compound & symmetry & system & method & remark & result \\
\hline
half-Heusler LuPtBi & - & - & DFT (PBE) & - & electronic density of states near the Fermi level (within about 0.2 eV) 0.075 states/eV per atom \\
PtCoOSe & R3m & +3% axial strain along [11$\bar{2}$0] at fixed cross-section & DFT (PBE) & - & calculated VBM–CBM gap 0.00 eV \\
TiCrAlC & P-6m2 & P3m1 order with 0% unlike pairs & MACE-MPA-0 (machine-learned potential) & - & polycrystalline transverse sound velocity 4.729 km s⁻¹; elastic Debye temperature θ$_D$ 673.2 K \\
Cs$_2$PbCdBr$_6$ & P4/mmm & - & DFT (PBEsol) & - & conduction-band effective mass 0.31 m_0 \\
Mg$_2$Cu$_3$O$_5$ & Imm2 & - & r2SCAN meta-GGA & - & mean atomic volume 11.4 Å3/atom \\
ordered AlP$_{0.25}$As$_{0.5}$Sb$_{0.25}$ & Pm & +1.6% [001] uniaxial strain & DFT (PBEsol) & - & length of lattice vector a 5.684 Å; cell parameter along the b axis 4.063 Å; length of lattice vector c 8.271 Å; crystal density 3.568 g/cm^3; average nearest-neighbor distance ⟨d$_{NN}$⟩ 2.455 Å; smallest first-neighbour distance of arsenic 2.454 Å \\
TiTaO$_4$ & Pmn2$_1$ & under biaxial strain of +2% in the (100) plane & DFT (PBE) & - & length of lattice vector a 2.969 Å; cell parameter along the b axis 9.770 Å; length of lattice vector c 4.866 Å; crystal density 6.891 g/cm^3; average nearest-neighbor distance ⟨d$_{NN}$⟩ 1.987 Å; smallest first-neighbour distance of oxygen 1.953 Å \\
barium iodide (BaI$_2$) & Fm$\bar{3}$m & - & TPSS & - & bulk modulus B 19 GPa \\
Mo4SeTe7 & P3m1 & -0.5% uniaxial strain along [1-100] & DFT-LDA & - & mean atomic volume 24.0 Å3/atom \\
ZrSnS$_4$ & I$\bar{4}$ & - & DFT-LDA & doubtful & direction-averaged hole mass m$_h$ (harmonic mean) 0.887 m_0 \\
PtNi3Si4 & Pm & - & r2SCAN meta-GGA & - & smallest first-neighbour distance of platinum 2.369 Å; longest Pt bond length in the first coordination shell 2.782 Å \\
ordered Cd$_{0.5}$Zn$_{0.5}$S$_{0.75}$Se$_{0.25}$ & P3m1 & (0001) in-plane biaxial strain of +1.5%, no out-of-plane cell relaxation & B3LYP & - & calculated direct gap E$_g$,dir 2.123 eV \\